DFT results

Sr10N4SeS3 [#1] (-2% biaxial strain in the (010) plane) was studied in HSE03, where its V/N equals 24.7 Å^3/atom.
CuPbF6 [#143] was studied in DFT-r2SCAN, where its calculated electronic band gap equals 0.00 eV.
Within r2SCAN+SOC, NbV2Si [Ama2] (+1% biaxial strain in the (100) plane, other dimensions held) is found to have an electronic density of states near the Fermi level (within about 0.2 eV) of 1.339 states/eV per atom, an elastic strain energy of 4.458 meV atom⁻¹ and a mean in-plane stress σ∥ (positive = tensile) of 4.261 GPa.
Ag2Te2Se [#12] (-4.5% biaxial strain in the (001) plane) was studied in DFT-HSE06, where its electronic density of states near the Fermi level (within about 0.2 eV) equals 0.336 states/eV per atom.